Calculated properties

We ran HSE06 on the (11-20) surface of FeCo4Ni in P3m1 (4.9 Å film) (remark: doubtful: the cells may differ in a second way, such as a distortion that only some of them made, so their differences needn't come from the stated change) and found that its net spin moment is 2.00 Bohr magnetons per atom.
We ran r2SCAN on Rh6CoCuGa8 in #139 and found that its net spin moment is 0.09 Bohr magnetons per atom.